Formula & Space group & Method & Remark & Heat of formation [eV per atom] \\
\hline
Ru6Zn2Si3Ge & I4mm & r2SCAN & - & -0.41 \\
WMoIrPt & Pmmm, #47 & PET-OMAD-S (machine-learned potential) & - & -0.28 \\
In3Al4P4Bi3 & R3m, #160 & HSE06 & - & -0.21 \\
TaV5N3 & Cm & PET-OMat-S (machine-learned potential) & - & -0.97 \\
Mg3HfTi2N6 & C2/m, #12 & optPBE-vdW & - & -1.54 \\
CsRb2TaPo4 & I-42m & AM05+SOC & doubtful: it includes the strain energy of another functional's geometry & -0.43 \\
Sr2CuPdAl6 & Amm2, #38 & r²SCAN+SOC & - & -0.44 \\
In3GaTe4 & Cmcm, #63 & optB86b-vdW & doubtful: it includes the strain energy of another functional's geometry & -0.27 \\
Hf3ZrB2S2 & P3m1, #156 & WC & doubtful: it includes the strain energy of another functional's geometry & -1.27 \\
Ge4STe3 & C2/m, #12 & r2SCAN & - & 0.00 \\
Ca3Fe2PbO9 & P-3m1, #164 & mBEEF & doubtful: it includes the strain energy of another functional's geometry & -2.00 \\
NiAl4 & R-3m, #166 & PET-OMat-S (machine-learned potential) & - & -0.18 \\
Mg3ZnO4 & P4/mmm, #123 & r²SCAN+rVV10 & doubtful: it includes the strain energy of another functional's geometry & -2.73 \\
BaMg4Pb2Si & P4/mmm & PET-MAD-S 1.6 (machine-learned potential) & - & -0.36 \\
PbZnSn2Se4 & Pmmm, #47 & TM & doubtful: it includes the strain energy of another functional's geometry & -0.42 \\
In3GaP2Sb2 & C2, #5 & HSE06 & - & -0.27 \\
Ti3VCN & Imm2, #44 & SOGGA & doubtful: it includes the strain energy of another functional's geometry & -0.98 \\
Nb2AgCl12 & P-1 & LDA & - & -1.42 \\
CdZn3Se2STe & Cm, #8 & HSE06 & - & -0.75 \\
CaCu2O3 & Pmmn, #59 & r2SCAN & - & -1.54 \\
LaPdGa2Si & I4mm, #107 & r²SCAN+rVV10+SOC & - & -0.81 \\
Pt2SiGe3 & P3m1 & MS0 & - & -0.08 \\
NiRh2Al3 & P-3m1, #164 & rSCAN & doubtful: it includes the strain energy of another functional's geometry & -0.92 \\
HfZrPd3Ag & Imm2, #44 & r2SCAN & - & -0.67 \\
Ba2Sr2Ti2Se5S3 & P1, #1 & WC & doubtful: it includes the strain energy of another functional's geometry & -1.72 \\
TaGeSi & F222, #22 & HSE06 & doubtful: it includes the strain energy of another functional's geometry & -0.35 \\
GaAl3BSb5 & R3m, #160 & r²SCAN+SOC & doubtful: it includes the strain energy of another functional's geometry & -0.03 \\
HfNbSe2Te2 & P-3m1, #164 & r²SCAN+rVV10 & - & -1.03 \\
Ba4SbTe2Cl & I4/mmm & PET-MAD-S 1.6 (machine-learned potential) & - & -2.06 \\
Si5C3Sn2 & Imm2, #44 & HSE06 & - & 0.24 \\
CuGePSe & R3m & PBEsol & - & -0.15 \\
HfTi3CN2 & Imm2, #44 & PBEsol & - & -1.38 \\